Computed values

| Compound | Space group | Functional | Formation energy [eV atom⁻¹] | measured |
|---|---|---|---|---|
| PbSnSeS | Cm | vdW-DF3-opt2 | -0.52 | - |
| Ni7O8 | Cmmm | HSE | -1.35 | - |
| Ba3Ni2Ge2S3 | I4/mmm | r²SCAN+rVV10 | -1.41 | - |
| TlSe-type TlInS2 | I4/mcm | r²SCAN+rVV10 | -0.68 | - |
| Hf3RhB5 | Cmcm | r²SCAN | -0.98 | - |
| lanthanum yttrium oxide | R3c | HSEsol | -3.67 | - |
| Ag2ScIn2TaS8 | P2221 | r²SCAN+rVV10 | -0.98 | - |
| Zn2Be2Se3S | Pmn21 | r²SCAN | -0.92 | - |
| lead uranate | Pbcm | HSE06+D3 | -2.55 | - |
| Cu2Sc2O5 | Pna21 | HSE | -2.37 | - |
| lithium metaarsenate | C2/c | HSEsol | -1.66 | - |
| Gd2IrTe | Cmcm | r²SCAN+rVV10 | -1.17 | - |
| NaPaO3 | Pnma | r²SCAN | -3.33 | - |
| CaLaCo2Al4 | P21/m | r²SCAN | -0.37 | - |
| Sr4Ag3As4 | P63/mmc | r²SCAN | -0.95 | - |
| Zr3Cd2B4 | P-3m1 | r²SCAN | -0.72 | - |
| SrLu2Se4 | Pnma | r²SCAN+rVV10 | -2.21 | - |
| Mg2Zr3N5 | C2/m | OFR2 | -1.64 | - |
| SrMgPd | Pnma | r²SCAN | -0.54 | - |
| orthorhombic ZnGeN2 | Pna21 | r²SCAN | -0.34 | - |
| Hf2OsC | R-3m | r²SCAN | -0.55 | - |
| Sr3PtTi2O9 | P-3c1 | r²SCAN | -2.90 | - |
| Ca2P2O7·H2O | P21/c | r²SCAN | -2.57 | CaHPO4 (P-1): formation enthalpy -1814.4 kJ/mol, or -2.6864 eV/atom (single crystal, 298 K) |
| pyrochlore Pb2Ta2O7 | Fd-3m | r²SCAN+rVV10 | -2.50 | - |